Simulation summary

Y3ScGeBiTe2 in Pm was studied in DFT-r2SCAN, where its average bond length from Sc to its 6 closest atoms equals 3.000 Å and its average bond length from Y to its 6 closest atoms equals 3.065 Å.
Within DFT-HSE06, monoclinic Mg3LuSc2N3O3 in No. 12 is found to have an average bond length from Sc to its 6 closest atoms of 2.207 Å and an average bond length from Lu to its 6 closest atoms of 2.256 Å.
Within DFT-r2SCAN, monoclinic Y2Sc2GeBiTe2 in No. 10 is found to have an average bond length from Sc to its 6 closest atoms of 3.022 Å and an average bond length from Y to its 6 closest atoms of 3.014 Å.
Within DFT-HSE06, Li4Sc3InTe8 in C2/m is found to have an average bond length from Sc to its 6 closest atoms of 2.929 Å and an average bond length from In to its 6 closest atoms of 2.983 Å.
ScInGa2O6 in Imm2 was studied in DFT-HSE06, where its average bond length from Sc to its 6 closest atoms equals 2.141 Å.
Within DFT-PBEsol, monoclinic YScAl4N6 in No. 6 is found to have an average bond length from Sc to its 6 closest atoms of 2.157 Å and an average bond length from Al to its 6 closest atoms of 2.126 Å.